When Mn₂La₂GeO₉ (space group C2/m) is calculated with PBE+U, the lattice constant a is 17.17 Å, the lattice constant b is 5.853 Å, the lattice constant c is 7.548 Å and the β of the conventional cell is 111.6 °.